## SiGe (F-43m) with S on 1.56% of the Ge sites (3.7×10²⁰ cm⁻³), ordered alloy, periodic array of neutral dopants, at the undoped r2SCAN lattice, site symmetry -43m, no spin-orbit coupling
r²SCAN results
remark: not checked against measurements; another form is close in energy, and other methods may prefer it; its carriers are neither clearly free nor bound
conduction valley offset ΔEL from the band edge (undoped host): 0.421 eV

## Sn(NMe2)4 adsorbed on Si(100)-(2×1), with one F on each dimer atom, coverage 0.85 per nm², reacted: split into SnC6H18N3F (with F from the surface, unbound) and C2H6N (on Si), 1 Sn-N bond opened
rev-vdW-DF2//r2SCAN+rVV10 results
remark: not checked against measurements; other products may be lower
E_ads for reactive adsorption from the gas phase (negative if exothermic): -1.28 eV